SiO2 on strained Si0.75Ge0.25(110), lattice-matched in-plane to Si, Si dangling bond (backed by three Si, a centre of the Pb family) near the interface, 0.7 Å into the Si0.75Ge0.25 from interface 2, total charge +1, reaction: Si-H + H in a bond of the channel → bare Si + H2
functional: r²SCAN + harmonic transition-state theory
remark: one path at one site in one model; the H2 is bound to the site; only H's modes are counted; no tunnelling; the same calculation in HSE06 missed its lab check
kinetic isotope effect on the forward rate, hydrogen over deuterium (at 125 °C): 2.2
kinetic isotope effect on the forward rate, hydrogen over deuterium (at 400 °C): 1.7
kinetic isotope effect on the reverse rate, hydrogen over deuterium (at 125 °C): 2.2
kinetic isotope effect on the reverse rate, hydrogen over deuterium (at 400 °C): 1.9